First-principles data

compound & space group & case & theory & calculated Eg (direct) [eV] \\
\hline
orthorhombic Al5As6Ga & Pmm2, no. 25 & (001)-plane biaxial strain: +2.4% & HSE06@PBE & 1.795 \\
tetragonal Pb4SSnTe4 & I4/mmm, no. 139 & -2.4% uniaxial deformation along [001], cell otherwise fixed & HSE06 & 0.594 \\